Calculations on a Ta atom (bonded to 5 N at 2.22 to 2.28 Å; 1.8 Å from the defect's centre; 4.4 Å into the electrode from the electrode's outer plane) at an N vacancy (4.4 Å into the electrode from the electrode's outer plane) in a stack of amorphous Al2O3 sandwiched between TaN(001) electrodes with 4.8 additional O atoms/nm² with LAK ΔSCF on r2SCAN geometries (remark: atoms' shifts narrowly missed their lab check; one small model of the interface; the stack has a lower, rebuilt form) yield a difference of the Ta 4f binding energy from that of gaseous TaF5 (the solid's counted from the Fermi level, and the gas's from the vacuum level) of -11.99 eV and a core-level Ta 4f binding-energy shift (relative to the mean line inside the electrode without the defect) of -0.35 eV.